GaMn2Y2 (Cmmm, No. 65) was studied in PBEsol, where its elastic Debye temperature equals 288.4 K.